1. C interstitial at the asymmetric Σ33 (-2 -13 5)/(-3 -3 2) grain boundary in bcc Mo (misorientation angle 33.6°), site ranked 40 of 76 by stability with a machine-learned interatomic potential (1 = most stable), 0.72 solute atoms/nm²: PBEsol (remark: not checked against measurements) energy of segregation from the most favorable bulk Mo site (negative for exothermic segregation) -1.05 eV